Computed values

## L12 VPd₃
r²SCAN results
remark: not the ground state; doubtful
density of states within about 0.4 eV of the Fermi level: 0.902 states/eV per atom
spin polarisation near the Fermi level: 54.10 %

## TiAl3-type Pd₃In, substitutional iridium impurity at the indium site, 1 out of 8
LDA results
density of states within about 0.4 eV of the Fermi level: 0.753 states/eV per atom

## intermetallic V₉Mo₂ [C2/m, monoclinic], substitutional zirconium impurity at the vanadium site (site 3 of 5), 11.1% Zr doping
rev-vdW-DF2 results
density of states within about 0.4 eV of the Fermi level: 1.346 states/eV per atom

## intermetallic Pt₄Pd₅In₄ [P-1, triclinic], substitutional gallium impurity at the indium site, 1 out of 8
r²SCAN results
density of states within about 0.4 eV of the Fermi level: 0.401 states/eV per atom